trigonal Zn$_4$MgO$_5$ (P3m1) / r²SCAN+SOC / SOC-induced valence-band spin splitting: 0.00 meV / magnitude of the conduction-band spin splitting: 0.00 meV
cubic HgAgGd$_2$ (Fm$\bar{3}$m) / r2SCAN meta-GGA / plasma frequency: 3.09 eV / v$_F$,rms: 3.54 ×10⁵ m/s / ρ$_0$ × λ: 20.0 ×10⁻¹⁶ Ω m²
orthorhombic ZrCuKF$_7$ (Cmcm) / r2SCAN meta-GGA / enthalpy of formation: -3.23 eV per atom
orthorhombic AlGaCa$_2$O$_5$ (Ima2) / r²SCAN shifted to the HSE06 gap / refractive index at 589 nm for light polarized along a: 1.86 / refractive index for 589 nm light polarised parallel to the b-axis: 1.81 / refractive index n$_c$ at 589 nm: 1.81
Tutton salt K$_2$Mg(SO$_4$)$_2$·6H$_2$O / r2SCAN meta-GGA / elastic shear modulus: 11.6 GPa / Young's modulus of elasticity: 30.3 GPa / transverse contraction ratio: 0.31 / calculated density: 2.06 g/cm³ / B: 26.9 GPa / universal anisotropic index: 0.37 [lab value: density = 2.028 g/cm³ (picromerite, single crystal, specific gravity)]
orthorhombic W$_3$Ta (Immm) / r2SCAN meta-GGA / main component V$_{zz}$ of the EFG tensor at Ta: -1.63 ×10²¹ V/m² / Ta-site field-gradient asymmetry parameter: 0.07 / magnitude of e²qQ/h at the Ta site: 125 MHz / highest pure quadrupole resonance frequency of tantalum: 26.8 MHz
tetragonal IrZr$_2$ (I4/mcm) / r2SCAN meta-GGA / lightness in the CIE L*a*b* color space: 79 / CIELAB a*: -3 / yellowness (b*): 4 / chroma C*: 5
monoclinic C$_{12}$H$_{18}$BrNO$_3$ (P2$_1$) / r²SCAN+rVV10 / average Bader charge of C: 0.36 e / average Bader charge of H: 0.04 e / average Bader charge of O: -1.19 e / average Bader charge of N: -1.27 e / average Bader charge of Br: -0.21 e
CsZnSbTe3 (Cmcm) / HSE06 hybrid DFT / calculated band gap: 0.17 eV
tetragonal InRb$_4$Br$_5$ (I4) / r²SCAN+rVV10 / magnitude of e²qQ/h at the In site: 119 MHz / highest pure quadrupole resonance frequency of indium: 19.8 MHz
Pd2AgCd3 (P4/mmm) / r2SCAN meta-GGA / plasma frequency: 7.31 eV / v$_F$,rms: 10.7 ×10⁵ m/s / ρ$_0$ × λ: 10.8 ×10⁻¹⁶ Ω m² / ω$_p$,min: 6.78 eV / largest principal plasma frequency: 8.28 eV / ρλ along the most favorable axis: 9.54 ×10⁻¹⁶ Ω m²
orthorhombic Sn$_3$AuY$_2$ (Fmmm) / r2SCAN meta-GGA / mean atoms-in-molecules (AIM) basin volume for Y: 18.0 Å³ / mean atoms-in-molecules (AIM) basin volume for Au: 28.8 Å³ / mean atoms-in-molecules (AIM) basin volume for Sn: 29.7 Å³